First-principles data

crystal & symmetry & case & functional & result & experimental value \\
\hline
ThOTe & P4/nmm & (001) surface & r2SCAN & ionization energy 5.85 eV & - \\
Hg$_{4}$Te$_{3}$Se & Pmn2$_{1}$ & - & r2SCAN+rVV10 & volume 33.3 Å³ per atom & - \\
Zr$_{6}$FeBi$_{2}$ & P$\bar{6}$2m & - & LDA & volume 20.9 Å³ per atom & - \\
PbMg7Ge8O24 & R3 & no spin & r2SCAN+U & formation energy -2.28 eV per atom & - \\
CrVS$_{3}$ & P2$_{1}$/m & - & r2SCAN & largest atomic moment 2.69 μB; magnetisation 0.00 T; lead of parallel spins over the best other order -17 meV per magnetic atom & - \\
(20$\bar{2}$1)-oriented ErAgPb surface & P$\bar{6}$2m & - & r2SCAN & surface energy 0.97 J/m² & - \\
scheelite-type LiGdMo$_{2}$O$_{8}$ & I$\bar{4}$ & - & r2SCAN & density 5.38 g/cm³; energy above competing phases 5 meV/atom; cohesive energy 5.88 eV/atom & LiGdMo2O8 (scheelite, I41/a): density 5.25 g/cm³ (single crystal, X-ray) \\
(10$\bar{1}$)-oriented Mg$_{4}$ZrN$_{4}$ surface & P$\bar{1}$ & - & the study of adsorption in HSE06+D4 (starting from r2SCAN's structures) & adsorption energy of S by HSE06+D4 -1.44 eV & - \\